First-principles data

| Compound | Symmetry | System | Theory | Remark | Electron effective mass [mₑ] |
|---|---|---|---|---|---|
| COS | R3m | +2% biaxial strain in the (10-10) plane | rev-vdW-DF2 | doubtful | 2.01 |
| GaSc2N3 | Amm2 | - | PBEsol | doubtful | 0.67 |
| Pb7S3SeTe3 | R3m | - | PBEsol | doubtful: the gap is so narrow that the bands may be inverted | 0.15 |
| Na5H4F | R-3m | -1% biaxial strain in the (0001) plane | vdW-DF | - | 0.53 |
| BaVF6 | R-3 | - | r2SCAN | doubtful | 8.49 |
| C8H6ClN | P-1 | - | GLLB-SC | - | 4.65 |
| BaScSiF | P4/nmm | - | PBEsol | - | 2.32 |
| Al2Se3S2 | Cm | [010] axis strained uniaxially by -2% | r2SCAN | - | 0.65 |
| Hg3PbS2Se2 | Cmm2 | - | r2SCAN | - | 0.34 |
| AgNCO | Cmcm | P = 8 GPa | LDA | - | 0.55 |
| CuAgSbO3 | Pc | - | r2SCAN+D3(BJ) | - | 2.12 |
| LuScH4F2 | I4/mmm | constrained to the LuAlH4F2 lattice | PBEsol | - | 0.64 |
| CO2-III | - | - | HSE06+D3 | - | 0.71 |
| CuCd2GaS4 | I-42m | - | HSE06 | - | 0.18 |
| C10H8BrSb3O2 | P21/m | - | TASK | - | 1.04 |
| KNa2VSe4 | I-42m | - | HSE06 | - | 1.08 |
| SrAgAsS4 | I-4 | - | MVS | - | 3.98 |
| Sr2Ca2Sb2Te | I4/mmm | - | r2SCAN+rVV10 | - | 0.33 |
| Ba2ScBiO2Te3 | Cm | - | PBEsol | - | 0.67 |
| Sr3V2O8 | R-3m | biaxially strained by -1% in the (10-10) plane | LDA | doubtful | 1.80 |
| ordered TiSn0.5Si0.5O4 | Imm2 | - | PBEsol | - | 1.38 |
| C24H16S2 | P21/c | P = 2 GPa | r2SCAN+D3(BJ)-ATM | - | 2.03 |
| Ag2CdCl4 | C2/m | constrained to the K2CdCl4 lattice | PBEsol+D3(BJ) | - | 0.42 |
| SiP2O6F2 | P-3 | biaxially strained by +1.5% in the (0001) plane | rev-vdW-DF2 | - | 0.56 |